First-principles data

According to r²SCAN, InIrTaLi (F-43m, cubic) has a net magnetic moment μ of 0.00 μB per atom. At the r²SCAN level, HfBeO3 (Pnma, orthorhombic) shows a net magnetic moment μ of 0.00 μB per atom. According to r2SCAN+rVV10, TlGa2(BO3)3 (C2/c) has a net magnetic moment μ of 0.00 μB per atom. At the r²SCAN level, BeY3BS7 (P6_3, hexagonal) shows a net magnetic moment μ of 0.00 μB per atom. At the r²SCAN level, Hf2ReIr (Amm2) shows a net magnetic moment μ of 0.00 μB per atom. At the r²SCAN level, Ag2AuF (R3m) shows a net magnetic moment μ of 0.00 μB per atom. According to r2SCAN+rVV10, orthorhombic WF6 has a net magnetic moment μ of 0.00 μB per atom. At the r²SCAN level, Ga3NiYCa (I-4m2, tetragonal) shows a net magnetic moment μ of 0.00 μB per atom.